DFT results

Mg2HgS3 (Fdd2, orthorhombic), (010) slab, 18.2 Å film / HSE06 / electron affinity 3.9 eV
Sr3In2P4 (Pnnm), (001) surface, 4.3 Å film / r²SCAN+D4 / electron affinity 2.6 eV
Cs2TeCl4Br2 (I4/mmm), (101) surface, 12.2 Å film / N12-SX / electron affinity 3.0 eV
CsAgCl2 (P4/nmm, tetragonal), (001) slab, 9.7 Å film / r2SCAN / electron affinity 2.5 eV
HgZn4S2Te3 (R3m, rhombohedral), (11-20) slab, 4.1 Å film / HSE06 / electron affinity 3.0 eV
Cs2Al2P2S (C2/m, monoclinic), (010) slab, 9.9 Å film / r²SCAN+SOC / electron affinity 1.8 eV
FrLuS2 (R-3m, rhombohedral), (11-20) slab, 4.0 Å film / r²SCAN+SOC / electron affinity 1.9 eV
VNbO4 (I41/a), (001) surface, 10.1 Å film / HSE06 / electron affinity 3.9 eV
WMo3Se4Te4 (Cm), sheet, 3 layers / r²SCAN+D3(BJ)-ATM (remark: doubtful) / electron affinity 5.5 eV
Li2CaBr4 (C2/m, monoclinic), (110) slab, 8.1 Å film / LDA / electron affinity 2.9 eV
RaGa2Br6 (R3, rhombohedral), atomically thin sheet, 1 layer / r²SCAN+D3(BJ) / electron affinity 3.1 eV
Cd3Hg2STe4 (R3m, rhombohedral), (11-20) slab, 9.0 Å film / HSE06 / electron affinity 3.9 eV